Relaxed structures from a DFT study of Co on Ta's site at the 1/2⟨111⟩ edge dislocation in Ta (Im-3m)

They can include metastable forms and reference structures, such as a clean host or a free molecule. Learned potentials proposed many of the starting structures, and made any amorphous part.

The defect in the dipole's cell (CoTa413), relaxed in PBEsol with the first 234 atoms held:
414
Lattice="32.7401 0 0 0.522 27.8847 -2.6796 0 0 8.0389" pbc="T T T"
Ta 11.855 17.828 -1.352
Ta 14.636 17.769 -1.359
Ta 6.124 22.392 -1.351
Ta 14.77 22.425 -1.352
Ta 9.01 22.459 -1.354
Ta 11.891 22.471 -1.352
Ta 3.021 26.77 -1.357
Ta 6.016 26.922 -1.368
Ta 8.977 27.024 -1.365
Ta 6.289 17.736 -1.341
Ta 9.064 17.816 -1.35
Ta 17.841 26.846 -1.341
Ta 11.919 27.045 -1.347
Ta 14.866 26.98 -1.337
Ta 6.184 5.792 -0.051
Ta 9.29 5.956 -0.074
Ta 5.526 10.532 -0.064
Ta 8.22 10.731 -0.057
Ta 0.45 1.016 0.001
Ta 18.372 1.148 -0.014
Ta 3.452 1.175 -0.011
Ta 6.456 1.334 -0.024
Ta 15.372 1.312 -0.002
Ta 9.433 1.44 -0.022
Ta 12.394 1.43 0
Ta 24.4 5.441 -0.013
Ta 27.278 5.415 -0.011
Ta 30.16 5.448 -0.01
Ta 0.31 5.53 -0.017
Ta 21.514 5.519 -0.007
Ta 3.221 5.647 -0.031
Ta 18.609 5.633 0.006
Ta 15.654 5.775 0.022
Ta 2.827 10.346 -0.049
Ta 18.999 10.337 0.022
Ta 16.301 10.52 0.037
Ta 13.612 10.721 0.035
Ta 10.917 10.816 -0.008
Ta 5.425 15.317 -0.012
Ta 8.166 15.443 -0.017
Ta 13.68 15.44 -0.005
Ta 10.923 15.487 -0.01
Ta 5.278 20.05 0.007
Ta 8.097 20.133 -0.005
Ta 13.757 20.134 -0.019
Ta 10.927 20.164 -0.012
Ta 5.075 24.625 -0.025
Ta 8.014 24.724 -0.022
Ta 13.852 24.733 -0.004
Ta 10.933 24.766 -0.014
Ta 12.561 5.95 0.053
Ta 7.46 8.271 1.176
Ta 10.058 8.4 1.231
Ta 26.304 3.124 1.326
Ta 29.222 3.143 1.336
Ta 23.382 3.18 1.318
Ta 32.152 3.226 1.341
Ta 20.44 3.291 1.316
Ta 2.375 3.358 1.334
Ta 17.459 3.445 1.331
Ta 5.379 3.523 1.317
Ta 14.437 3.62 1.349
Ta 8.407 3.675 1.308
Ta 11.422 3.705 1.332
Ta 26.337 7.727 1.329
Ta 29.168 7.74 1.324
Ta 23.509 7.775 1.338
Ta 31.992 7.807 1.313
Ta 2.052 7.918 1.29
Ta 4.8 8.064 1.252
Ta 4.556 12.866 1.307
Ta 7.261 13.045 1.297
Ta 10 13.134 1.318
Ta 7.211 17.77 1.335
Ta 9.994 17.827 1.328
Ta 12.784 17.816 1.326
Ta 7.087 22.419 1.327
Ta 9.971 22.469 1.326
Ta 12.85 22.462 1.329
Ta 4.022 26.824 1.318
Ta 15.854 26.941 1.343
Ta 7.006 26.964 1.311
Ta 9.959 27.041 1.319
Ta 12.899 27.032 1.338
Ta 20.7 7.869 1.353
Ta 17.931 8 1.388
Ta 15.235 8.176 1.435
Ta 15.479 12.982 1.357
Ta 12.756 13.113 1.352
Ta 12.629 8.385 1.503
Ta 4.202 5.692 2.644
Ta 7.202 5.856 2.614
Ta 10.363 5.958 2.646
Ta 1.011 10.242 2.645
Ta 3.728 10.404 2.624
Ta 6.424 10.602 2.617
Ta 9.121 10.777 2.63
Ta 1.449 1.067 2.677
Ta 19.371 1.094 2.661
Ta 4.454 1.229 2.664
Ta 16.371 1.258 2.674
Ta 7.45 1.376 2.654
Ta 13.385 1.398 2.68
Ta 10.42 1.453 2.664
Ta 25.359 5.426 2.667
Ta 28.238 5.42 2.67
Ta 22.477 5.488 2.669
Ta 31.122 5.47 2.668
Ta 1.277 5.566 2.659
Ta 19.581 5.592 2.681
Ta 16.645 5.724 2.694
Ta 13.601 5.907 2.734
Ta 17.199 10.456 2.713
Ta 14.51 10.66 2.716
Ta 11.815 10.803 2.696
Ta 6.336 15.366 2.664
Ta 14.595 15.405 2.675
Ta 9.084 15.467 2.664
Ta 11.843 15.481 2.672
Ta 6.216 20.083 2.682
Ta 9.04 20.15 2.671
Ta 14.699 20.112 2.657
Ta 11.871 20.161 2.666
Ta 6.058 24.664 2.655
Ta 8.988 24.746 2.66
Ta 14.828 24.707 2.678
Ta 11.906 24.763 2.67
Ta 8.321 8.349 3.827
Ta 5.696 8.124 3.917
Ta 27.276 3.122 4.009
Ta 21.424 3.248 3.995
Ta 24.357 3.154 4
Ta 30.196 3.165 4.017
Ta 0.395 3.265 4.02
Ta 3.371 3.411 4.008
Ta 18.457 3.39 4.005
Ta 6.389 3.582 3.99
Ta 15.448 3.561 4.022
Ta 9.412 3.696 3.997
Ta 12.428 3.689 4.02
Ta 27.281 7.724 4.008
Ta 0.189 7.84 3.988
Ta 21.633 7.833 4.026
Ta 24.45 7.754 4.015
Ta 30.111 7.757 4.001
Ta 2.975 7.963 3.957
Ta 10.906 8.393 4.021
Ta 5.456 12.93 3.983
Ta 16.379 12.921 4.033
Ta 8.17 13.087 3.979
Ta 10.92 13.139 4.009
Ta 13.668 13.081 4.038
Ta 5.37 17.695 4.024
Ta 8.136 17.797 4.011
Ta 10.925 17.831 4.008
Ta 13.711 17.797 4.004
Ta 5.159 22.36 4.012
Ta 8.049 22.442 4.005
Ta 13.809 22.446 4.009
Ta 10.931 22.473 4.006
Ta 5.021 26.875 3.994
Ta 16.845 26.896 4.022
Ta 7.993 26.998 3.992
Ta 10.939 27.048 4.005
Ta 13.882 27.01 4.021
Ta 18.849 7.953 4.055
Ta 16.126 8.109 4.093
Ta 13.497 8.335 4.184
Ta 17.372 1.202 5.349
Ta 5.456 1.284 5.339
Ta 8.444 1.413 5.335
Ta 26.318 5.417 5.347
Ta 29.198 5.43 5.35
Ta 23.439 5.462 5.347
Ta 32.085 5.498 5.346
Ta 2.246 5.605 5.333
Ta 5.189 5.74 5.317
Ta 8.249 5.922 5.276
Ta 1.921 10.292 5.318
Ta 4.627 10.466 5.299
Ta 7.32 10.672 5.3
Ta 10.018 10.806 5.327
Ta 7.25 15.409 5.342
Ta 10.004 15.482 5.346
Ta 12.814 20.15 5.343
Ta 9.983 20.16 5.349
Ta 4.088 24.581 5.337
Ta 7.038 24.697 5.336
Ta 9.961 24.76 5.342
Ta 32.195 0.968 5.363
Ta 2.45 1.121 5.352
Ta 11.407 1.449 5.353
Ta 14.378 1.357 5.36
Ta 20.549 5.554 5.356
Ta 17.63 5.677 5.368
Ta 14.644 5.837 5.394
Ta 11.507 5.959 5.377
Ta 18.097 10.394 5.388
Ta 15.404 10.589 5.397
Ta 12.712 10.77 5.39
Ta 4.518 15.263 5.351
Ta 15.508 15.362 5.352
Ta 12.762 15.465 5.354
Ta 7.156 20.11 5.358
Ta 15.805 24.675 5.359
Ta 12.879 24.753 5.352
Ta 9.189 8.391 6.52
Ta 3.892 8.011 6.624
Ta 6.586 8.191 6.572
Ta 25.331 3.135 6.682
Ta 28.249 3.129 6.692
Ta 22.405 3.211 6.675
Ta 31.172 3.193 6.699
Ta 1.382 3.31 6.697
Ta 19.451 3.338 6.679
Ta 4.373 3.466 6.682
Ta 16.456 3.501 6.696
Ta 7.401 3.637 6.664
Ta 10.419 3.708 6.684
Ta 13.432 3.663 6.708
Ta 25.393 7.737 6.691
Ta 28.225 7.728 6.686
Ta 22.569 7.802 6.701
Ta 31.052 7.78 6.677
Ta 1.123 7.877 6.66
Ta 19.771 7.909 6.722
Ta 3.656 12.804 6.67
Ta 6.357 12.991 6.659
Ta 14.575 13.037 6.719
Ta 9.083 13.117 6.666
Ta 11.839 13.132 6.7
Ta 17.023 8.051 6.76
Ta 14.357 8.252 6.83
Ta 11.758 8.401 6.805
Ta 25.512 17.149 -1.391
Ta 22.82 17.321 -1.39
Ta 20.119 17.507 -1.384
Ta 17.397 17.654 -1.371
Ta 26.664 21.795 -1.413
Ta 23.583 22.038 -1.369
Ta 20.587 22.202 -1.36
Ta 17.666 22.331 -1.354
Ta 26.8 26.412 -1.356
Ta 23.851 26.504 -1.364
Ta 20.85 26.676 -1.353
Ta 28.2 17.08 -1.338
Ta 30.864 17.259 -1.321
Ta 0.818 17.44 -1.314
Ta 3.538 17.601 -1.327
Ta 29.997 21.972 -1.325
Ta 33.036 22.149 -1.334
Ta 3.227 22.281 -1.345
Ta 29.754 26.466 -1.34
Ta 32.751 26.606 -1.348
Ta 24.709 19.568 -0.153
Ta 22.094 19.779 -0.084
Ta 27.267 0.83 -0.01
Ta 24.331 0.864 -0.023
Ta 30.212 0.889 0.002
Ta 21.372 0.982 -0.027
Ta 24.496 10.091 -0.007
Ta 27.283 10.059 -0.01
Ta 30.071 10.099 -0.016
Ta 21.732 10.194 0.006
Ta 32.836 10.201 -0.029
Ta 24.542 14.815 -0.031
Ta 27.286 14.75 -0.004
Ta 30.034 14.821 0.013
Ta 21.83 14.971 -0.028
Ta 32.742 14.978 0.009
Ta 2.704 15.154 -0.003
Ta 19.131 15.152 -0.02
Ta 16.419 15.314 -0.01
Ta 27.256 19.42 -0.015
Ta 32.477 19.777 0.047
Ta 2.478 19.927 0.022
Ta 19.365 19.938 -0.046
Ta 16.578 20.054 -0.028
Ta 25.801 24.146 -0.023
Ta 28.803 24.175 -0.01
Ta 22.786 24.311 -0.01
Ta 31.833 24.312 -0.008
Ta 2.107 24.482 -0.019
Ta 19.768 24.492 -0.002
Ta 16.791 24.638 0.003
Ta 29.829 19.571 0.1
Ta 26.365 12.41 1.328
Ta 29.127 12.43 1.333
Ta 23.61 12.482 1.325
Ta 31.869 12.539 1.33
Ta 20.884 12.631 1.336
Ta 1.85 12.693 1.318
Ta 18.179 12.799 1.347
Ta 26.384 17.072 1.322
Ta 23.698 17.232 1.297
Ta 21.013 17.436 1.296
Ta 18.308 17.606 1.307
Ta 4.448 17.65 1.348
Ta 15.561 17.737 1.317
Ta 27.869 21.906 1.316
Ta 24.646 21.955 1.316
Ta 31.025 22.044 1.347
Ta 1.274 22.197 1.338
Ta 21.584 22.154 1.328
Ta 4.194 22.321 1.333
Ta 18.636 22.294 1.326
Ta 15.735 22.399 1.328
Ta 27.785 26.419 1.33
Ta 24.833 26.465 1.317
Ta 30.76 26.517 1.337
Ta 21.849 26.62 1.322
Ta 1.019 26.664 1.328
Ta 18.845 26.789 1.336
Ta 29.068 17.143 1.359
Ta 31.759 17.316 1.37
Ta 1.719 17.498 1.363
Ta 22.722 14.903 2.649
Ta 25.559 19.433 2.594
Ta 22.985 19.703 2.604
Ta 20.285 19.888 2.633
Ta 17.513 20.019 2.65
Ta 25.311 0.844 2.659
Ta 28.246 0.84 2.676
Ta 22.362 0.938 2.65
Ta 31.202 0.926 2.682
Ta 25.426 10.072 2.671
Ta 28.215 10.064 2.668
Ta 30.996 10.128 2.66
Ta 22.65 10.153 2.681
Ta 19.906 10.285 2.696
Ta 25.454 14.771 2.655
Ta 28.206 14.772 2.683
Ta 30.934 14.871 2.693
Ta 0.897 15.042 2.687
Ta 20.026 15.09 2.658
Ta 3.607 15.21 2.674
Ta 17.325 15.262 2.668
Ta 0.644 19.836 2.724
Ta 3.406 19.97 2.698
Ta 26.8 24.135 2.671
Ta 23.79 24.244 2.661
Ta 29.816 24.219 2.667
Ta 20.765 24.433 2.674
Ta 32.843 24.375 2.667
Ta 3.1 24.534 2.658
Ta 17.776 24.595 2.684
Ta 28.099 19.514 2.777
Ta 30.695 19.655 2.784
Ta 24.527 12.448 4.006
Ta 27.285 12.409 4.009
Ta 30.041 12.463 4.012
Ta 21.789 12.575 4.012
Ta 32.777 12.588 4.007
Ta 19.078 12.741 4.025
Ta 2.751 12.751 3.993
Ta 24.565 17.136 3.983
Ta 27.252 17.117 4.033
Ta 29.944 17.22 4.048
Ta 21.908 17.379 3.984
Ta 2.623 17.553 4.04
Ta 19.21 17.552 3.983
Ta 16.476 17.697 3.994
Ta 25.799 21.825 3.987
Ta 29.021 21.967 4.016
Ta 22.578 22.09 3.999
Ta 32.048 22.102 4.029
Ta 2.252 22.24 4.017
Ta 19.604 22.249 4.001
Ta 16.697 22.368 4.007
Ta 25.823 26.426 4
Ta 28.767 26.435 4.019
Ta 22.857 26.555 3.999
Ta 31.754 26.559 4.015
Ta 2.023 26.719 4.005
Ta 19.849 26.731 4.013
Ta 32.649 17.392 4.054
Ta 23.994 19.644 5.246
Ta 26.289 0.832 5.345
Ta 23.349 0.897 5.333
Ta 20.374 1.035 5.337
Ta 26.354 10.063 5.349
Ta 29.143 10.08 5.346
Ta 31.917 10.162 5.335
Ta 26.37 14.759 5.344
Ta 23.635 14.854 5.333
Ta 20.929 15.037 5.336
Ta 18.229 15.209 5.344
Co 26.394 19.233 5.318
Ta 21.234 19.844 5.293
Ta 18.453 19.98 5.322
Ta 15.644 20.085 5.335
Ta 24.818 24.16 5.325
Ta 1.107 24.429 5.344
Ta 21.779 24.367 5.348
Ta 29.228 0.861 5.361
Ta 23.572 10.12 5.356
Ta 20.816 10.238 5.37
Ta 29.116 14.792 5.362
Ta 31.836 14.929 5.37
Ta 1.799 15.1 5.36
Ta 31.521 19.732 5.433
Ta 1.537 19.884 5.393
Ta 4.333 20.01 5.371
Ta 27.789 24.122 5.362
Ta 30.815 24.256 5.359
Ta 18.766 24.545 5.362
Ta 28.787 19.561 5.459
Ta 25.445 12.427 6.687
Ta 28.206 12.414 6.69
Ta 22.701 12.53 6.687
Ta 30.957 12.495 6.69
Ta 0.947 12.638 6.681
Ta 19.983 12.687 6.699
Ta 17.281 12.86 6.709

The defect in the dipole's cell (CoTa413), relaxed in PBEsol with the first 233 atoms held:
414
Lattice="32.7401 0 0 0.522 27.8847 -2.6796 0 0 8.0389" pbc="T T T"
Ta 11.855 17.828 -1.352
Ta 14.636 17.769 -1.359
Ta 6.124 22.392 -1.351
Ta 14.77 22.425 -1.352
Ta 9.01 22.459 -1.354
Ta 11.891 22.471 -1.352
Ta 6.016 26.922 -1.368
Ta 8.977 27.024 -1.365
Ta 6.289 17.736 -1.341
Ta 9.064 17.816 -1.35
Ta 17.841 26.846 -1.341
Ta 11.919 27.045 -1.347
Ta 14.866 26.98 -1.337
Ta 6.184 5.792 -0.051
Ta 9.29 5.956 -0.074
Ta 5.526 10.532 -0.064
Ta 8.22 10.731 -0.057
Ta 0.45 1.016 0.001
Ta 18.372 1.148 -0.014
Ta 3.452 1.175 -0.011
Ta 6.456 1.334 -0.024
Ta 15.372 1.312 -0.002
Ta 9.433 1.44 -0.022
Ta 12.394 1.43 0
Ta 24.4 5.441 -0.013
Ta 27.278 5.415 -0.011
Ta 30.16 5.448 -0.01
Ta 0.31 5.53 -0.017
Ta 21.514 5.519 -0.007
Ta 3.221 5.647 -0.031
Ta 18.609 5.633 0.006
Ta 15.654 5.775 0.022
Ta 2.827 10.346 -0.049
Ta 18.999 10.337 0.022
Ta 16.301 10.52 0.037
Ta 13.612 10.721 0.035
Ta 10.917 10.816 -0.008
Ta 5.425 15.317 -0.012
Ta 16.416 15.313 -0.011
Ta 8.166 15.443 -0.017
Ta 13.68 15.44 -0.005
Ta 10.923 15.487 -0.01
Ta 8.097 20.133 -0.005
Ta 13.757 20.134 -0.019
Ta 10.927 20.164 -0.012
Ta 5.075 24.625 -0.025
Ta 16.786 24.638 0.001
Ta 8.014 24.724 -0.022
Ta 13.852 24.733 -0.004
Ta 10.933 24.766 -0.014
Ta 12.561 5.95 0.053
Ta 7.46 8.271 1.176
Ta 10.058 8.4 1.231
Ta 26.304 3.124 1.326
Ta 29.222 3.143 1.336
Ta 23.382 3.18 1.318
Ta 32.152 3.226 1.341
Ta 20.44 3.291 1.316
Ta 2.375 3.358 1.334
Ta 17.459 3.445 1.331
Ta 5.379 3.523 1.317
Ta 14.437 3.62 1.349
Ta 8.407 3.675 1.308
Ta 11.422 3.705 1.332
Ta 26.337 7.727 1.329
Ta 29.168 7.74 1.324
Ta 23.509 7.775 1.338
Ta 31.992 7.807 1.313
Ta 2.052 7.918 1.29
Ta 4.8 8.064 1.252
Ta 4.556 12.866 1.307
Ta 7.261 13.045 1.297
Ta 10 13.134 1.318
Ta 15.557 17.735 1.316
Ta 7.211 17.77 1.335
Ta 9.994 17.827 1.328
Ta 12.784 17.816 1.326
Ta 7.087 22.419 1.327
Ta 15.732 22.398 1.326
Ta 9.971 22.469 1.326
Ta 12.85 22.462 1.329
Ta 4.022 26.824 1.318
Ta 15.854 26.941 1.343
Ta 7.006 26.964 1.311
Ta 9.959 27.041 1.319
Ta 12.899 27.032 1.338
Ta 20.7 7.869 1.353
Ta 17.931 8 1.388
Ta 15.235 8.176 1.435
Ta 15.479 12.982 1.357
Ta 12.756 13.113 1.352
Ta 12.629 8.385 1.503
Ta 4.202 5.692 2.644
Ta 7.202 5.856 2.614
Ta 10.363 5.958 2.646
Ta 3.728 10.404 2.624
Ta 6.424 10.602 2.617
Ta 9.121 10.777 2.63
Ta 1.449 1.067 2.677
Ta 19.371 1.094 2.661
Ta 4.454 1.229 2.664
Ta 16.371 1.258 2.674
Ta 7.45 1.376 2.654
Ta 13.385 1.398 2.68
Ta 10.42 1.453 2.664
Ta 25.359 5.426 2.667
Ta 28.238 5.42 2.67
Ta 22.477 5.488 2.669
Ta 31.122 5.47 2.668
Ta 1.277 5.566 2.659
Ta 19.581 5.592 2.681
Ta 16.645 5.724 2.694
Ta 13.601 5.907 2.734
Ta 19.905 10.285 2.695
Ta 17.199 10.456 2.713
Ta 14.51 10.66 2.716
Ta 11.815 10.803 2.696
Ta 6.336 15.366 2.664
Ta 14.595 15.405 2.675
Ta 9.084 15.467 2.664
Ta 11.843 15.481 2.672
Ta 6.216 20.083 2.682
Ta 9.04 20.15 2.671
Ta 14.699 20.112 2.657
Ta 11.871 20.161 2.666
Ta 6.058 24.664 2.655
Ta 8.988 24.746 2.66
Ta 14.828 24.707 2.678
Ta 11.906 24.763 2.67
Ta 8.321 8.349 3.827
Ta 5.696 8.124 3.917
Ta 27.276 3.122 4.009
Ta 21.424 3.248 3.995
Ta 24.357 3.154 4
Ta 30.196 3.165 4.017
Ta 0.395 3.265 4.02
Ta 3.371 3.411 4.008
Ta 18.457 3.39 4.005
Ta 6.389 3.582 3.99
Ta 15.448 3.561 4.022
Ta 9.412 3.696 3.997
Ta 12.428 3.689 4.02
Ta 27.281 7.724 4.008
Ta 0.189 7.84 3.988
Ta 21.633 7.833 4.026
Ta 24.45 7.754 4.015
Ta 30.111 7.757 4.001
Ta 2.975 7.963 3.957
Ta 10.906 8.393 4.021
Ta 5.456 12.93 3.983
Ta 16.379 12.921 4.033
Ta 8.17 13.087 3.979
Ta 10.92 13.139 4.009
Ta 13.668 13.081 4.038
Ta 8.136 17.797 4.011
Ta 10.925 17.831 4.008
Ta 13.711 17.797 4.004
Ta 8.049 22.442 4.005
Ta 13.809 22.446 4.009
Ta 10.931 22.473 4.006
Ta 5.021 26.875 3.994
Ta 16.845 26.896 4.022
Ta 7.993 26.998 3.992
Ta 10.939 27.048 4.005
Ta 13.882 27.01 4.021
Ta 18.849 7.953 4.055
Ta 16.126 8.109 4.093
Ta 13.497 8.335 4.184
Ta 20.37 1.039 5.337
Ta 17.372 1.202 5.349
Ta 5.456 1.284 5.339
Ta 8.444 1.413 5.335
Ta 26.318 5.417 5.347
Ta 29.198 5.43 5.35
Ta 23.439 5.462 5.347
Ta 32.085 5.498 5.346
Ta 2.246 5.605 5.333
Ta 5.189 5.74 5.317
Ta 8.249 5.922 5.276
Ta 1.921 10.292 5.318
Ta 4.627 10.466 5.299
Ta 7.32 10.672 5.3
Ta 10.018 10.806 5.327
Ta 7.25 15.409 5.342
Ta 10.004 15.482 5.346
Ta 12.814 20.15 5.343
Ta 15.638 20.085 5.333
Ta 9.983 20.16 5.349
Ta 7.038 24.697 5.336
Ta 9.961 24.76 5.342
Ta 2.45 1.121 5.352
Ta 11.407 1.449 5.353
Ta 14.378 1.357 5.36
Ta 20.549 5.554 5.356
Ta 17.63 5.677 5.368
Ta 14.644 5.837 5.394
Ta 11.507 5.959 5.377
Ta 18.097 10.394 5.388
Ta 15.404 10.589 5.397
Ta 12.712 10.77 5.39
Ta 15.508 15.362 5.352
Ta 12.762 15.465 5.354
Ta 7.156 20.11 5.358
Ta 15.805 24.675 5.359
Ta 12.879 24.753 5.352
Ta 9.189 8.391 6.52
Ta 3.892 8.011 6.624
Ta 6.586 8.191 6.572
Ta 25.331 3.135 6.682
Ta 28.249 3.129 6.692
Ta 22.405 3.211 6.675
Ta 31.172 3.193 6.699
Ta 1.382 3.31 6.697
Ta 19.451 3.338 6.679
Ta 4.373 3.466 6.682
Ta 16.456 3.501 6.696
Ta 7.401 3.637 6.664
Ta 10.419 3.708 6.684
Ta 13.432 3.663 6.708
Ta 25.393 7.737 6.691
Ta 28.225 7.728 6.686
Ta 22.569 7.802 6.701
Ta 31.052 7.78 6.677
Ta 1.123 7.877 6.66
Ta 19.771 7.909 6.722
Ta 17.279 12.858 6.708
Ta 6.357 12.991 6.659
Ta 14.575 13.037 6.719
Ta 9.083 13.117 6.666
Ta 11.839 13.132 6.7
Ta 17.023 8.051 6.76
Ta 14.357 8.252 6.83
Ta 11.758 8.401 6.805
Ta 25.472 17.102 -1.372
Ta 22.814 17.321 -1.377
Ta 20.12 17.498 -1.38
Ta 17.394 17.651 -1.37
Ta 23.572 22.037 -1.363
Ta 20.575 22.204 -1.36
Ta 17.66 22.33 -1.354
Ta 26.808 26.41 -1.354
Ta 23.85 26.511 -1.361
Ta 3.021 26.771 -1.359
Ta 28.161 17.123 -1.32
Ta 30.853 17.268 -1.312
Ta 0.816 17.45 -1.313
Ta 3.534 17.605 -1.327
Ta 26.866 21.796 -1.334
Ta 30.014 21.994 -1.34
Ta 33.028 22.147 -1.339
Ta 3.221 22.283 -1.348
Ta 29.753 26.458 -1.34
Ta 32.749 26.605 -1.347
Ta 20.847 26.677 -1.349
Ta 24.901 19.6 -0.121
Ta 22.153 19.793 -0.075
Ta 27.27 0.83 -0.01
Ta 24.333 0.867 -0.024
Ta 30.212 0.886 0.004
Ta 21.369 0.988 -0.024
Ta 24.496 10.095 -0.008
Ta 27.282 10.06 -0.012
Ta 30.07 10.099 -0.017
Ta 21.731 10.196 0.005
Ta 32.835 10.201 -0.031
Ta 24.546 14.818 -0.026
Ta 27.287 14.754 -0.011
Ta 30.029 14.818 0.003
Ta 21.834 14.984 -0.027
Ta 32.741 14.983 0.003
Ta 2.703 15.156 -0.004
Ta 19.134 15.154 -0.02
Co 27.294 19.216 -0.014
Ta 2.464 19.931 0.022
Ta 19.384 19.936 -0.044
Ta 5.27 20.049 0.005
Ta 16.583 20.051 -0.028
Ta 25.808 24.133 -0.03
Ta 28.777 24.128 0.006
Ta 22.775 24.316 -0.014
Ta 31.813 24.302 -0.008
Ta 2.1 24.481 -0.021
Ta 19.754 24.495 -0.001
Ta 29.683 19.598 0.099
Ta 32.433 19.788 0.053
Ta 26.363 12.413 1.327
Ta 29.124 12.427 1.33
Ta 23.612 12.493 1.325
Ta 31.87 12.534 1.326
Ta 20.887 12.635 1.334
Ta 1.852 12.692 1.315
Ta 18.182 12.802 1.346
Ta 26.419 17.123 1.295
Ta 29.107 17.102 1.347
Ta 23.727 17.271 1.29
Ta 21.027 17.452 1.292
Ta 18.312 17.606 1.304
Ta 4.451 17.651 1.346
Ta 27.706 21.797 1.309
Ta 24.569 22 1.317
Ta 31.009 22.028 1.342
Ta 1.274 22.195 1.338
Ta 21.56 22.157 1.318
Ta 4.192 22.322 1.33
Ta 18.631 22.291 1.324
Ta 27.785 26.408 1.329
Ta 24.839 26.468 1.316
Ta 30.744 26.498 1.338
Ta 21.846 26.624 1.324
Ta 1.01 26.657 1.327
Ta 18.84 26.792 1.336
Ta 31.768 17.318 1.355
Ta 1.724 17.497 1.358
Ta 25.6 19.531 2.53
Ta 1.01 10.245 2.644
Ta 22.735 14.921 2.649
Ta 22.997 19.724 2.584
Ta 20.288 19.891 2.626
Ta 17.513 20.016 2.647
Ta 25.314 0.844 2.661
Ta 28.248 0.837 2.673
Ta 22.362 0.94 2.653
Ta 31.199 0.922 2.683
Ta 25.422 10.074 2.669
Ta 28.211 10.063 2.667
Ta 30.995 10.125 2.659
Ta 22.65 10.157 2.681
Ta 25.454 14.787 2.651
Ta 28.203 14.755 2.678
Ta 30.945 14.859 2.689
Ta 0.906 15.035 2.681
Ta 20.036 15.098 2.655
Ta 3.608 15.21 2.672
Ta 17.327 15.262 2.667
Ta 28.139 19.419 2.715
Ta 0.646 19.832 2.712
Ta 3.406 19.973 2.692
Ta 26.79 24.133 2.662
Ta 29.798 24.198 2.673
Ta 23.779 24.265 2.672
Ta 20.757 24.441 2.676
Ta 32.831 24.365 2.665
Ta 3.097 24.533 2.655
Ta 17.772 24.595 2.683
Ta 30.711 19.633 2.752
Ta 27.284 12.405 4.007
Ta 24.524 12.452 4.003
Ta 30.044 12.452 4.01
Ta 21.791 12.582 4.01
Ta 32.779 12.585 4.004
Ta 2.753 12.749 3.992
Ta 19.08 12.743 4.022
Ta 27.289 17.061 4.007
Ta 24.604 17.184 3.978
Ta 29.975 17.182 4.038
Ta 21.918 17.379 3.973
Ta 32.664 17.376 4.045
Ta 2.626 17.553 4.035
Ta 19.219 17.555 3.982
Ta 5.364 17.696 4.022
Ta 16.481 17.696 3.993
Ta 25.667 21.92 4.003
Ta 28.911 21.917 4.012
Ta 22.566 22.106 4.006
Ta 32.019 22.096 4.013
Ta 2.247 22.243 4.011
Ta 19.604 22.251 4.005
Ta 5.158 22.359 4.008
Ta 16.696 22.366 4.006
Ta 25.821 26.438 4.001
Ta 28.772 26.431 4.013
Ta 22.842 26.573 4.001
Ta 31.752 26.557 4.015
Ta 2.018 26.717 4.004
Ta 19.84 26.737 4.013
Ta 26.292 0.832 5.344
Ta 23.349 0.901 5.331
Ta 26.353 10.062 5.348
Ta 29.143 10.076 5.345
Ta 31.917 10.161 5.334
Ta 26.37 14.754 5.337
Ta 23.631 14.859 5.327
Ta 20.93 15.034 5.333
Ta 18.231 15.208 5.343
Ta 4.513 15.266 5.349
Ta 26.449 19.418 5.297
Ta 23.877 19.639 5.267
Ta 21.202 19.837 5.305
Ta 18.444 19.977 5.324
Ta 24.787 24.205 5.343
Ta 30.808 24.255 5.345
Ta 1.095 24.426 5.341
Ta 4.087 24.581 5.334
Ta 29.228 0.857 5.358
Ta 32.192 0.967 5.361
Ta 23.571 10.121 5.356
Ta 20.816 10.239 5.369
Ta 29.12 14.787 5.364
Ta 31.84 14.919 5.367
Ta 1.8 15.099 5.36
Ta 31.589 19.717 5.434
Ta 1.56 19.887 5.39
Ta 4.339 20.013 5.369
Ta 27.793 24.131 5.354
Ta 21.758 24.38 5.352
Ta 18.76 24.548 5.362
Ta 28.986 19.53 5.484
Ta 25.443 12.426 6.684
Ta 28.204 12.413 6.688
Ta 22.699 12.532 6.687
Ta 30.955 12.495 6.689
Ta 0.944 12.639 6.68
Ta 19.981 12.687 6.699
Ta 3.653 12.809 6.669
